DFT results

Q: What does r2SCAN give for a Zn atom (bonded to 4 O; 2.98 Å from the defect) at an O vacancy holding one H (charge +1; as H on metal; the missing O was bonded to 1 Ga and 2 Zn; nearest metals Ga at 1.9 Å, Zn at 2.1 Å, Zn at 2.2 Å, Zn at 3.0 Å and Ga at 3.0 Å) in InGaZnO$_{4}$ in a low-density amorphous state at 5.24 g/cm³ (remark: not checked against measurements; a learned potential made the glass; includes a lasting rearrangement of the glass; without the cell's charged background, about 0.2 eV higher per unit of positive charge; with the core hole its sign may differ)?
A: The initial-state ΔBE(Zn 1s) vs. the Zn mean in the defect-free film is -0.13 eV and the ΔE$_{B}$(Zn 1s, initial state) with respect to the same site in the defect-free cell is -0.39 eV.

Task: estimate the r2SCAN result for a Zn atom (bonded to 4 O; to 5 O without the defect; 3.36 Å from the defect) at interstitial H (charge -1; as H on metal; nearest metals Ga at 1.6 Å, Ga at 2.4 Å, Ga at 2.7 Å, Ga at 2.8 Å and Zn at 3.4 Å) in a-InGaZnO (In:Ga:Zn = 1:2:1) (remark: not checked against measurements; a learned potential made the glass; usually not the lowest form at this charge; without the cell's charged background, about 0.2 eV higher per unit of positive charge; with the core hole its sign may differ).
Answer: initial-state ΔBE(Zn 1s) vs. the Zn mean in the defect-free film 0.18 eV and ΔE$_{B}$(Zn 1s, initial state) with respect to the same site in the defect-free cell -0.03 eV

Task: estimate the r2SCAN result for a Zn atom (bonded to 5 O; 3.94 Å from the defect) at an O vacancy holding one H (charge +1; as H on metal; the missing O was bonded to 1 In and 3 Zn; nearest metals Zn at 1.9 Å, In at 2.1 Å, Zn at 2.3 Å, Zn at 2.8 Å and Zn at 3.2 Å) in amorphous indium zinc oxide with an atomic In:Zn ratio of 1:3 (remark: not checked against measurements; a learned potential made the glass; without the cell's charged background, about 0.2 eV higher per unit of positive charge; with the core hole its sign may differ).
Answer: initial-state ΔBE(Zn 1s) vs. the Zn mean in the defect-free film -0.16 eV and ΔE$_{B}$(Zn 1s, initial state) with respect to the same site in the defect-free cell 0.10 eV

Q: What does r2SCAN give for a Zn atom (bonded to 3 O; to 4 O without the defect; 2.42 Å from the defect) at interstitial H (charge -1; as a hydroxyl; nearest metals Zn at 2.4 Å, Zn at 2.6 Å, Zn at 2.6 Å, Ga at 2.7 Å and In at 2.7 Å) in a-InGaZnO (In:Ga:Zn = 1:1:4) (remark: not checked against measurements; a learned potential made the glass; the structure isn't a minimum in HSE06; it may ionize in a larger cell; metals trap two of the electrons, and in HSE06 such forms are almost never as stable as charge +1; without the cell's charged background, about 0.2 eV higher per unit of positive charge; with the core hole its sign may differ)?
A: The initial-state ΔBE(Zn 1s) vs. the Zn mean in the defect-free film is 0.69 eV and the ΔE$_{B}$(Zn 1s, initial state) with respect to the same site in the defect-free cell is 1.06 eV.